Calculated properties

When Ir4Fe (C2/m) (at 8 GPa) is calculated with GGA-PBEsol, the magnetization M is 0.00 μB per atom.
When Fe7Pd (Pmmm) is calculated with GGA-PBEsol, the magnetization M is 2.24 μB per atom.
When LiCrO2 (C2/m) (+1.5% biaxial strain in the (001) plane, other dimensions held) is calculated with GGA-PBEsol, the magnetization M is 0.00 μB per atom.
We ran GGA-PBEsol on CsNiF3 (Pm-3m) and found that its magnetization M is 0.00 μB per atom. Experimentally, CsNiF3 (phase not stated) has a saturation moment per atom of 0.12 μB (4.2 K, not the form ordering near 2.7 K).
When HfZrMoTiO8 (P222) (+1.6% uniaxial strain along [010], other dimensions held) is calculated with vdW-DF-cx, the magnetization M is 0.17 μB per atom.
When MgVO3 (R-3) (spins ferromagnetic) is calculated with GGA-PBEsol, the magnetization M is 0.20 μB per atom.
When RbCrSe2 (R-3m) (spins up-down-up-down) is calculated with r²SCAN, the magnetization M is 0.00 μB per atom.
We ran GGA-PBEsol on ScMn2Ga4 (I4/mmm) and found that its magnetization M is 0.50 μB per atom.
When NdBiSbO4I (I4/mmm) is calculated with HSE, the magnetization M is 0.38 μB per atom.
We ran r²SCAN on FeGaIn (Pmmm) (spins alternating (100) planes) and found that its magnetization M is 0.00 μB per atom.
We ran r²SCAN on Ca2IrZnO6 (R3) and found that its magnetization M is 0.30 μB per atom.
We ran GGA-PBEsol on Sr2CuF6 (Cmce) (-1% uniaxial strain along [100]) and found that its magnetization M is 0.11 μB per atom.
We ran GGA-PBEsol on Mn3Al5 (Cmmm) (-0.75% biaxial strain in the (001) plane) and found that its magnetization M is 0.00 μB per atom.
We ran r²SCAN on Pt2Ni (Cmcm) and found that its magnetization M is 0.51 μB per atom.
When Co5Ni3 (Cmmm) is calculated with MN15-L, the magnetization M is 1.48 μB per atom.
When HfNb3Co8Ru4 (Pm-3m) is calculated with rMS-RPBEl, the magnetization M is 0.83 μB per atom.
When cubic perovskite BaVO3 (+1.5% uniaxial strain along [111]) is calculated with LAK (remark: doubtful), the magnetization M is 0.20 μB per atom.
We ran GGA-PBEsol on MgFePd6 (P4/mmm) (-1% biaxial strain in the (001) plane) and found that its magnetization M is 0.50 μB per atom.
When IrNi4 (Immm) is calculated with GGA-PBEsol, the magnetization M is 0.33 μB per atom.
We ran GGA-PBEsol on Pt5NiSb (P4/mmm) and found that its magnetization M is 0.00 μB per atom.
When Co4Pd (I4/mmm) (-1.5% biaxial strain in the (100) plane) is calculated with GGA-PBEsol, the magnetization M is 1.42 μB per atom.
We ran GGA-PBEsol on Rb3CrH6 (Fm-3m) and found that its magnetization M is 0.30 μB per atom.
We ran rVV10 on TiFeN (P4/nmm) (spins up-up-down-down) and found that its magnetization M is 0.00 μB per atom.
When Pu2Ir (P-62m) is calculated with PBEsol+SOC, the magnetization M is 3.33 μB per atom.
When RuCo2Ni (Cm) (+0.75% shear strain between [100] and [010]) is calculated with BLYP, the magnetization M is 0.75 μB per atom.
When dhcp Co (P63/mmc) (spins ferromagnetic) is calculated with r²SCAN, the magnetization M is 1.75 μB per atom. Experimentally, Co (close-packed cubic, Fm-3m) has a saturation moment per atom of 1.7 μB.
We ran GAM on Mn3Fe3Pt2Ni2 (P4mm) (at 3 GPa) and found that its magnetization M is 2.15 μB per atom.
When Ni2MoTe6 (C2/m) is calculated with LDA (remark: not the ground state; doubtful: the cells may differ in a second way, such as a distortion that only some of them made, so their differences needn't come from the stated change), the magnetization M is 0.00 μB per atom.
We ran TASK on Fe4PtPdNi2 (Cmmm) (at 5 GPa) and found that its magnetization M is 1.79 μB per atom.
We ran r²SCAN50 on MoAsF6 (R-3) and found that its magnetization M is 0.38 μB per atom.
We ran v2-sregTM on Fe2Ru9Cu (P4/mmm) and found that its magnetization M is 0.11 μB per atom.
When KDyO2 (R-3m) is calculated with OFR2, the magnetization M is 1.25 μB per atom.